H-covered Si(001)-2×1, reaction H* + H* → H2(g) (recombinative desorption; both atoms leave one Ge atom) with both atoms from the first of two neighbouring top atoms that aren't dimerised (GeH-H and GeH-H), 2.36 nm² cell by r2SCAN+rVV10 -> ZPE correction to the barrier -0.11 eV, zero-point correction to ΔE_rxn, to the separated products -0.14 eV
hydroxylated (101) face of α-cristobalite (SiO2) bearing 4.9 Q³ silanols per nm², etch step (*O)2SiF2 + HBr(g) → (*O)SiBrF2 + *OH (HBr breaking the Si-O back bond; once the site has reacted with 1 HF), 1.63 nm² cell by r2SCAN+rVV10 -> zero-point vibrational energy (ZPVE) correction to the barrier height from the adsorbed state 0.00 eV, ZPE correction to ETS (referenced to the separated reactants) 0.04 eV, zero-point energy term in the adsorption energy of the pre-reaction complex 0.05 eV, vibrational zero-point correction to the product energy with respect to the infinitely separated reactants 0.13 eV